Simulation summary

formula & symmetry & system & experiment & functional & remark & result \\
\hline
ordered Hf0.25Zr0.25Ti0.5SiGe & P2, monoclinic & - & - & r2SCAN meta-GGA & - & density of states within about 0.4 eV of the Fermi level 0.327 states/eV per atom; energy of mixing from ZrTiSi2Ge2 and HfTiSi2Ge2 in the P2 structure -1.283 meV/atom \\
ordered RuCl1.5Br1.5 & Amm2, orthorhombic & sulfur-on-bromine substitution (S_{Br}) (site 1 of 2), 16.7% S & - & r2SCAN+rVV10 & doubtful: the average over energy may be far from the value at the Fermi level itself, and can even change the other way & density of states within about 0.4 eV of the Fermi level 0.619 states/eV per atom \\
CaCl2 & Fm-3m & (110) surface, 7.0 Å film & - & rev-vdW-DF2 & - & surface energy 0.5 J/m2 \\
ordered GaTe0.25Se0.75 & - & 2D slab & - & PBE+D3(BJ) & doubtful & electron affinity 3.9 eV \\
double perovskite LiLa2TaO6 & - & (010) surface, 5.8 Å film & - & HSE06@PBE & - & electron affinity 1.5 eV \\
ScInO3 & R32, rhombohedral & - & - & DFT (PBEsol) & - & lattice constant a 5.408 Å; lattice constant c 14.47 Å \\
InGa5N6 & P3m1, trigonal & carbon-on-nitrogen substitution (C_{N}) (site 2 of 6), 16.7% C & - & DFT (PBEsol) & - & theoretical gap between filled and empty levels 0.000 eV \\
B3 aluminum phosphide & - & (110) surface, 7.8 Å film & - & HSE06@PBE & - & ionization energy 6.2 eV \\
Ta3CrTe8 & - & sheet & - & r2SCAN meta-GGA & not the ground state & net magnetic moment 0.2 μB/atom \\
Cd3Zn3S5Se & P3m1, trigonal & neutral sulfur vacancy (V_{S}) (site 3 of 5), 36-atom cell, from the pure elements & - & MACE-MPA-0 (machine-learned potential) & - & formation energy 3.0 eV \\
WS2 (tungsten disulfide) & - & 2D slab, under +0.5% of biaxial strain in its plane & - & DFT (PBEsol) & - & ionization energy 5.8 eV \\
Y4TaSbNb2O16 & C2 & - & - & SevenNet-0 (machine-learned potential) & - & transverse speed of sound in a polycrystal 3.104 km/s; elastic Debye temperature 443.1 K \\
SiGe & R-3m & (10-10) surface, 4.6 Å film, hydrogen-capped & - & HSE06@PBE & - & electron affinity 2.7 eV \\
wurtzite CdSe & P63mc & (10-10) surface, 15.2 Å film & CdSe (hexagonal, P63mc): electron affinity 4.95 eV & HSE06 hybrid DFT & - & electron affinity 4.3 eV \\
ZrTaN2 & P-3m1, trigonal & (10-10) surface, 5.2 Å film & - & DFT (PBEsol) & - & theoretical band gap 0.0 eV \\
ordered Sn0.5Si0.5O2 & Pmn2_1, orthorhombic & (100) surface, 8.9 Å film & - & DFT (PBEsol) & - & ionization energy 6.4 eV \\